compound	space group	case	functional	remark	result
KSbO2	C2/c	-	HSE06	-	theoretical band-gap energy 2.9 eV
HgPbS2	P-4m2, no. 115	at 2 GPa	N12	-	volume 29 A^3/atom
Ca2CuSnN	P4/mmm, no. 123	-	PBEsol	-	mean density of states in a window of roughly ±0.2 eV centred on EF 0.743 states/eV per atom; Drude plasma energy ħω_p averaged over directions 3.346 eV; bare in-plane plasma frequency ωp,ab 2.958 eV; Drude ħω_p (c-axis component) 4.013 eV; orientation-averaged ρλ product 18.39 10⁻¹⁶ Ω m²; bulk resistivity × MFP, basal plane 17.89 10⁻¹⁶ Ω m²
BaMn2Sn2	I4/mmm, no. 139	+0.75% shear strain between [100] and [001]	PBEsol	doubtful: a reported test of magnetic order or of stability may not show what is said of it; without LO-TO splitting	highest Γ-point phonon frequency 215 1/cm
Ru2N	Pnnm	on the lattice of Ru2C	r2SCAN	-	avg. NN distance rNN 1.971 Å; average nearest-neighbor distance at the 6-coordinate N site 2.041 Å
Cs4HCl2Br	P2/m, no. 10	-	vdW-DF-cx	-	formation energy from the elements -1.9 eV atom⁻¹
ordered In0.75Al0.25As	R3m, no. 160	+2.4% uniaxial strain along [11-20], other dimensions held	PET-OMat-S+D3(BJ) (machine-learned potential)	-	elastic strain energy 4.606 meV per atom; axial stress under uniaxial loading (tensile positive) 2.261 GPa
InAu2Sb	R-3m, no. 166	+0.8% uniaxial strain along [1-100]	r2SCAN	without LO-TO splitting	highest Γ-point phonon frequency 118 1/cm